Computed values

Formula; Space group; System; Method; Remark; Result; experiment
tetragonal DyNiSb₂(201) surface; P4/nmm; no spin; DFT (r2SCAN); -; WF 4.47 eV; -
tetragonal Nb₃V₅O₂₀; P4; -; DFT (r2SCAN); -; net spin moment 0.00 μB/atom; -
rhombohedral LiTaWO₆; R3; -; DFT (r2SCAN); -; "d_h 8.5 pC/N; lowest eigenvalue of the piezoelectric strain tensor d_3jk (field along polar axis 3) -0.5 pC/N; largest shear piezoelectric strain constant 112.2 pC/N; largest squared coupling factor of the thickness-shear mode 58.6 %"; -
monoclinic Pb₈Ti₈O₂₃(10-2) surface; Pm; -; r²SCAN+U; may be polar; surface energy σ 0.90 J/m^2; -
Tl2CuCdScTe4; Cm; -; DFT (r2SCAN); -; cell volume per atom 30.7 A^3/atom; -
monoclinic CsInSe₂; C2/c; temperature: 300; r²SCAN+rVV10; -; "lattice thermal conductivity along the most conductive direction at 300 K (BTE, r2SCAN) 0.48 W/m-K; isotopically pure average lattice thermal conductivity at 300 K (r2SCAN, BTE) 0.41 W/m-K; four-phonon scattering rate of heat-carrying phonons normalized to their total rate at 300 K (Boltzmann equation, r2SCAN functional) 21.4 %; cutoff MFP giving half of the total lattice thermal conductivity at 300 K by the BTE with the r2SCAN meta-GGA 18.7 nm; κ_L along a at 300 K (BTE, r2SCAN) 0.48 W/m-K; lattice thermal conductivity along the b axis at 300 K (BTE, r2SCAN) 0.47 W/m-K"; -
monoclinic neodymium magnesium titanate; P2₁/c; -; r²SCAN+rVV10; -; "calculated density 6.42 g/cm^3; decomposition energy ΔE_d (compound minus competing phases) -47 meV/atom"; -
triclinic silicon telluride; P1; -; hybrid DFT (HSE06); -; "calculated E_g^dir 2.60 eV; calculated density 3.86 g/cm^3; decomposition energy ΔE_d (compound minus competing phases) -39 meV/atom"; Si2Te3 (hexagonal, P-31c): band gap 1.89 eV, density 4.53 g/cm³ (X-ray)
cubic Be₄SeO₇; F-43m; temperature: 300; DFT (r2SCAN); -; lattice thermal conductivity along the c axis at 300 K (BTE, r2SCAN) 50.37 W/m-K; -
TiW3Si8; P4/mmm; -; DFT (r2SCAN); -; "calculated density 8.44 g/cm^3; decomposition energy ΔE_d (compound minus competing phases) 38 meV/atom; E_coh per atom 5.83 eV atom⁻¹; density of states at the Fermi level 0.22 per eV per atom"; -
Ca6ZrO8; Fm-3m; (210) surface; DFT (r2SCAN); -; surface energy σ 1.31 J/m^2; -
tetragonal Sc₄Ru₂ZnAl(111) surface; P4/mmm; -; DFT (r2SCAN); -; surface energy σ 1.67 J/m^2; -
cubic KNaMg₂F₆; Fm-3m; -; r²SCAN+rVV10; -; net spin moment 0.00 μB/atom; -
monoclinic hafnium titanate(110) surface; P2/c; -; DFT (r2SCAN); -; surface energy σ 1.40 J/m^2; -
RuAsTe; P21/c; -; hybrid DFT (HSE06); -; calculated band gap 0.75 eV; -
hexagonal Cd₂B₉N₉; P-6; -; DFT (r2SCAN); -; E_form -1.23 eV atom⁻¹; -